DFT results

## Gd2SnO2I4 (I4/mmm)
r2SCAN+rVV10 results
ΔHf: -2.12 eV per atom

## HgICl (Pmc21)
r2SCAN+D4 results
ΔHf: -0.55 eV per atom

## strontium arsenide (Sr2As) (I4/mmm)
r2SCAN+rVV10 results
ΔHf: -1.06 eV per atom

## rock salt vanadium nitride
r2SCAN results
ΔHf: -1.22 eV per atom
experimental value: formation enthalpy -217.2 kJ/mol (298 K)

## thallium hexafluorogermanate (P-3m1)
r2SCAN+rVV10 results
ΔHf: -2.49 eV per atom

## Lu-In-Sn compound Lu2In3Sn3 (R-3m)
r2SCAN+rVV10 results
ΔHf: -0.39 eV per atom

## potassium sodium lithium sulfide (KNaLi12S7) (P4/nmm)
r2SCAN+rVV10 results
ΔHf: -1.48 eV per atom

## wurtzite indium antimonide (P63mc), no spin
r2SCAN results
ΔHf: -0.24 eV per atom
experimental value: InSb (F-43m): formation enthalpy -0.158 eV/atom (298.15 K)

## gallium aluminum selenide (GaAlSe3) (Cc)
r2SCAN+rVV10 results
ΔHf: -0.84 eV per atom

## LaRh2Ge2 (I4/mmm)
r2SCAN results
ΔHf: -0.97 eV per atom

## Na2As2SeS3 (P1)
r2SCAN results
ΔHf: -0.71 eV per atom

## Ca-Hf-Bi compound CaHfBi (P4/nmm)
r2SCAN results
ΔHf: -0.58 eV per atom

## Li-Ga compound Li3Ga2 (R-3m)
r2SCAN results
ΔHf: -0.35 eV per atom

## rubidium sodium titanium oxide (RbNaTiO3) (C2/c)
r2SCAN results
ΔHf: -2.67 eV per atom

## titanium diboride (R-3m)
r2SCAN results
ΔHf: -0.72 eV per atom
experimental value: TiB2 (hexagonal, P6/mmm): formation enthalpy -324.1 kJ/mol

## strontium thorate (Pnma)
r2SCAN results
ΔHf: -3.63 eV per atom

## mercury molybdenum oxide (Hg2Mo2O7) (P-1)
r2SCAN results
ΔHf: -1.64 eV per atom

## HfTaNb4 (P2/m)
r2SCAN results
ΔHf: 0.03 eV per atom

## copper niobium sulfide (I-42m)
r2SCAN results
ΔHf: -0.66 eV per atom

## strontium calcium titanium oxide (SrCaTi2O6) (Pbcm)
r2SCAN+rVV10 results
ΔHf: -3.51 eV per atom

## CaSnSiS4 (P21)
r2SCAN+rVV10 results
ΔHf: -1.15 eV per atom

## Na5Si(PO4)3 (R32)
r2SCAN results
ΔHf: -2.49 eV per atom

## zirconium lead telluride (Zr5Pb3Te) (P63/mcm)
PBEsol results
ΔHf: -0.47 eV per atom

## K2MoO4(CO2) (C2)
r2SCAN results
ΔHf: -1.97 eV per atom

## sodium zinc selenide (Na2ZnSe2) (Ibam)
r2SCAN+rVV10 results
ΔHf: -1.10 eV per atom

## lithium iridium carbide (Li2IrC) (Immm)
r2SCAN results
ΔHf: -0.07 eV per atom

## NbOClF (C2)
r2SCAN+rVV10 results
ΔHf: -2.60 eV per atom

## Li-Mg-Bi compound Li2MgBi (F-43m)
r2SCAN results
ΔHf: -0.30 eV per atom

## Tl2Ba2Si2O7 (R-3m)
r2SCAN results
ΔHf: -2.46 eV per atom

## potassium platinum hydride (K4PtH6) (R-3m)
r2SCAN results
ΔHf: -0.35 eV per atom

## MgBeGeSe4 (I-4)
r2SCAN+rVV10 results
ΔHf: -0.78 eV per atom

## YSbTe (P4/nmm)
rev-vdW-DF2 results
ΔHf: -1.15 eV per atom